When tungsten mononitride (space group Cm) is calculated with GGA-PBEsol, the electronic DOS in a window of about ±0.2 eV centered on the Fermi energy is 0.131 states/eV per atom, the orientationally averaged unscreened plasma frequency is 2.362 eV and the directionally averaged resistivity–mean free path product is 41.55 10⁻¹⁶ Ω m².
When Sc4PAs3 (space group Cmmm) is calculated with optB88-vdW, the electronic DOS in a window of about ±0.2 eV centered on the Fermi energy is 0.130 states/eV per atom.
When BaCuAs (space group P$\bar{6}$m2) (at the lattice parameters of BaCuP) is calculated with r²SCAN, the electronic DOS in a window of about ±0.2 eV centered on the Fermi energy is 0.281 states/eV per atom and the ⟨v$_{F}$⟩ is 1.721 10⁵ m/s.
We ran r2SCAN+D3(BJ) on ordered RhCd$_{0.5}$Zn$_{1.5}$ (space group Cmmm) and found that its electronic DOS in a window of about ±0.2 eV centered on the Fermi energy is 0.312 states/eV per atom.
We ran r²SCAN on PdTe$_{5}$ (space group P2/m) and found that its electronic DOS in a window of about ±0.2 eV centered on the Fermi energy is 0.382 states/eV per atom.
When Fe$_{2}$CoPtNi$_{2}$ (space group P4mm) (biaxial ε$_{∥}$ = -0.8%, (110) plane) is calculated with GGA-PBEsol, the electronic DOS in a window of about ±0.2 eV centered on the Fermi energy is 0.990 states/eV per atom, the spin polarisation near the Fermi level is -58.97 %, the maximum local spin moment is 2.689 Bohr magnetons, the strain-induced change in total energy is 1.196 meV/atom and the half-trace of the in-plane stress tensor (compression negative) is -2.050 GPa.
We ran GGA-PBEsol on MgScS$_{2}$ (space group R$\bar{3}$m) and found that its electronic DOS in a window of about ±0.2 eV centered on the Fermi energy is 0.416 states/eV per atom, its ⟨v$_{F}$⟩ is 4.696 10⁵ m/s, its shear modulus (VRH average) is 57.35 GPa, its modulus of elasticity (Hill average) is 142.1 GPa, its second-order elastic constant C$_{11}$ is 165.4 GPa and its second-order elastic constant C$_{12}$ is 48.71 GPa.
When MgAg$_{2}$SnSe$_{4}$ (space group P$\bar{4}$2m) ([001] axis strained by +3%, remaining dimensions unchanged) is calculated with DFT-LDA, the electronic DOS in a window of about ±0.2 eV centered on the Fermi energy is 0.150 states/eV per atom.